the gas-phase reaction Bi(iPr)3 → Bi(iPr)2 + iPr by a collision-limit estimate on ωB97M(2)//PBE0-D3(BJ) (remark: not checked against measurements) => log10 of an upper bound on the high-pressure rate constant in s⁻¹ (200 °C) -1.0, log10 of an upper bound on the high-pressure rate constant in s⁻¹ (300 °C) 2.7, log10 of an upper bound on the high-pressure rate constant in s⁻¹ (400 °C) 5.3
gas-phase reaction GaF(OH)2 → Ga(OH)2 + F by a collision-limit estimate on ωB97M(2)//PBE0-D3(BJ) (remark: not checked against measurements) => log10 of an upper bound on the high-pressure rate constant in s⁻¹ (200 °C) -40.2, log10 of an upper bound on the high-pressure rate constant in s⁻¹ (300 °C) -30.2, log10 of an upper bound on the high-pressure rate constant in s⁻¹ (400 °C) -23.2
the gas-phase reaction GaF3(py) → GaF3 + pyridine, py: pyridine by a collision-limit estimate on ωB97M-V//PBE0-D3(BJ) (remark: not checked against measurements) => log10 of an upper bound on the high-pressure rate constant in s⁻¹ (200 °C) -0.6, log10 of an upper bound on the high-pressure rate constant in s⁻¹ (300 °C) 2.6, log10 of an upper bound on the high-pressure rate constant in s⁻¹ (400 °C) 4.9
gas-phase reaction Ir(EtCp)(CO)2 → Ir(CO)2 + EtCp by a collision-limit estimate on PBE0-D3(BJ) (remark: not checked against measurements; spin-orbit coupling is treated only roughly) => log10 of an upper bound on the high-pressure rate constant in s⁻¹ (200 °C) -23.5, log10 of an upper bound on the high-pressure rate constant in s⁻¹ (300 °C) -16.0, log10 of an upper bound on the high-pressure rate constant in s⁻¹ (400 °C) -10.7
gas-phase reaction AuI → Au + I by a collision-limit estimate on r²SCAN-D4//PBE0-D3(BJ) (remark: not checked against measurements) => log10 of an upper bound on the high-pressure rate constant in s⁻¹ (200 °C) -11.6, log10 of an upper bound on the high-pressure rate constant in s⁻¹ (300 °C) -7.0, log10 of an upper bound on the high-pressure rate constant in s⁻¹ (400 °C) -3.9
gas-phase reaction Ru(CO)4(PMe3) → Ru(CO)3(PMe3) + CO by a collision-limit estimate on ωB97M-V//PBE0-D3(BJ) (remark: not checked against measurements) => log10 of an upper bound on the high-pressure rate constant in s⁻¹ (200 °C) 3.4, log10 of an upper bound on the high-pressure rate constant in s⁻¹ (300 °C) 6.1, log10 of an upper bound on the high-pressure rate constant in s⁻¹ (400 °C) 8.0
gas-phase reaction GeCpCl3 → GeCpCl2 + Cl by a collision-limit estimate on CCSD(T)//PBE0-D3(BJ) (remark: not checked against measurements) => log10 of an upper bound on the high-pressure rate constant in s⁻¹ (200 °C) -24.9, log10 of an upper bound on the high-pressure rate constant in s⁻¹ (300 °C) -17.5, log10 of an upper bound on the high-pressure rate constant in s⁻¹ (400 °C) -12.3
gas-phase reaction AsBr2 → AsBr + Br by a collision-limit estimate on ωB97M-V//PBE0-D3(BJ) (remark: not checked against measurements) => log10 of an upper bound on the high-pressure rate constant in s⁻¹ (200 °C) -11.1, log10 of an upper bound on the high-pressure rate constant in s⁻¹ (300 °C) -6.5, log10 of an upper bound on the high-pressure rate constant in s⁻¹ (400 °C) -3.2